r²SCAN run on Sr3Al2MoO9 (P-3m1), neutral Mo-on-Al antisite, 45-atom cell finished: mean radial displacement of the defect's first coordination shell (positive outward) = 0.022 Å, max. displacement of host atoms = 0.115 Å
HISS run on Pb5SSe3Te(010) (Cm), d_slab = 4.3 Å finished: computed direct band gap = 2.224 eV
DSH run on K6Pt3Ge2C16N18 (C2/m), dopant pair: middle finished: computed largest Eg near the Fermi energy = 6.080 eV, computed E_gap (HOMO-LUMO) = 6.080 eV
HSE06 run on ZnSe (zinc(II) selenide) finished: computed largest Eg near the Fermi energy = 2.429 eV, computed E_gap (HOMO-LUMO) = 2.429 eV; vs experiment: band gap = 2.58 eV (298 K, direct)
r²SCAN+rVV10 run on MgPbSSe (P-6m2), neutral Pb-on-Se antisite defect, 32-atom supercell finished: mean radial displacement of the defect's first coordination shell (positive outward) = 0.172 Å, max. displacement of host atoms = 0.540 Å
HSE06 run on Ba2SrB2O6 (C2/m) finished: smallest interatomic separation = 1.374 Å
HSE06 run on SrAuZnSi2 (I-4m2) (remark: doubtful: it includes the strain energy of another functional's geometry) finished: ΔHf = -0.43 eV/atom
HSE06+D3(BJ) run on Hg2SeS (P21/m) (remark: doubtful: it includes the strain energy of another functional's geometry) finished: mixing energy relative to HgS and HgSe in the Pnma structure = 4.017 meV/atom
MACE-MPA-0 (machine-learned potential) run on Mg3Au2Ge4 (C2/m) finished: ΔHf = -0.20 eV/atom
HSE06 run on TaWMo2N4 (C2), neutral C at an interstitial site, 24-atom supercell finished: near-Fermi-level density of states (DOS, window half-width ≈ 0.4 eV) = 0.318 states/eV per atom
r²SCAN+D3(BJ)-ATM run on SrAl2As2 (P63/mmc) finished: direction-averaged hole mass mh (harmonic mean) = 0.188 m_e
r²SCAN+SOC run on Ag4Cu (I4/m), (101) surface, 10.0 Å film finished: WF = 3.99 eV
LDA run on Cd2HgSeTe2 (P3m1), Cl-on-Se substitution (site 1 of 2), substitution level 1/6 (remark: doubtful: it includes the strain energy of another functional's geometry) finished: substitution energy E_sub = 0.17 eV
PBEsol run on Sr3Fe2GaO9 (P-3m1), Zn substituting for Fe, 1 in 6 finished: substitution energy E_sub = 1.54 eV
PBEsol run on niobium gallium carbide MAX phase, Cr-on-Nb substitution, substitution level 1/16 finished: near-Fermi-level density of states (DOS, window half-width ≈ 0.4 eV) = 0.437 states/eV per atom
HSEsol run on Ba2Sr2SeTe3 (Cmmm) finished: direction-averaged hole mass mh (harmonic mean) = 0.399 m_e
r²SCAN+SOC run on D022 niobium trialuminide, As-on-Nb substitution, substitution level 1/9 finished: substitution energy E_sub = 3.71 eV
BEEF-vdW run on Sc3Cu2(101) (P4/mmm), d_slab = 12.6 Å finished: near-Fermi-level density of states (DOS, window half-width ≈ 0.2 eV) = 1.159 states/eV per atom
HSE06 run on hexagonal Cs2NaGaF6, Cd-on-Na substitution, substitution level 1/4 finished: computed largest Eg near the Fermi energy = 5.861 eV, computed E_gap (HOMO-LUMO) = 0.000 eV
PBE0 run on W3MoS3Se5 (Pm), neutral Se-on-W antisite defect (next to 2 S and 4 Se), 24-atom supercell finished: computed E_gap (HOMO-LUMO) = 0.721 eV
SOGGA run on NaBeP(11-20) (P63/mmc), d_slab = 9.2 Å finished: electron affinity = 3.04 eV
r²SCAN run on LaAuAgGe2 (I-4m2), Ni-on-Au substitution, dopant: Ni, 20% finished: near-Fermi-level density of states (DOS, window half-width ≈ 0.4 eV) = 0.301 states/eV per atom
PBEsol run on MnTiF6 (Fm-3m), neutral Ti vacancy, 32-atom cell finished: computed largest Eg near the Fermi energy = 1.395 eV, computed E_gap (HOMO-LUMO) = 0.000 eV
HSE06 run on VW (Pm-3m), neutral B at an interstitial site, 32-atom supercell, W-rich conditions (remark: doubtful: it includes the strain energy of another functional's geometry) finished: ΔEf = 0.55 eV
optB86b-vdW run on TiCoSi4(11-20) (R-3m), d_slab = 3.6 Å (remark: doubtful: it includes the strain energy of another functional's geometry) finished: surface formation energy = 1.80 J m⁻²
HISS run on MgLaSc2Pd4 (R-3m) finished: near-Fermi-level density of states (DOS, window half-width ≈ 0.4 eV) = 0.530 states/eV per atom
PBEsol+DMFT run on PdGaF6(010) (P-1), d_slab = 3.7 Å finished: largest long-lived d-shell local moment in the paramagnetic state = 0.994 μB, largest instantaneous d-shell moment m_inst = 1.227 μB
r²SCAN run on MnBiO4(110) (I41/amd), d_slab = 7.7 Å finished: largest atomic spin magnetic moment = 2.250 μB
HSE06 run on Cs4AuH3 (Pmmm), Hg-on-Au substitution, substitution level 1/4 finished: computed largest Eg near the Fermi energy = 2.077 eV, computed E_gap (HOMO-LUMO) = 0.000 eV
HSE06 run on Ba2Mg17 (R-3m), Ca-on-Ba substitution, substitution level 1/4 finished: near-Fermi-level density of states (DOS, window half-width ≈ 0.4 eV) = 0.447 states/eV per atom
HSE06 run on SnGeO4(100) (I41md), d_slab = 9.8 Å finished: E_vac − E_VBM = 8.28 eV
HSE06 run on Ba3Au4Al4 (I-42m), Eu substituting for Ba, 1 in 9 (remark: doubtful) finished: substitution energy E_sub = -0.28 eV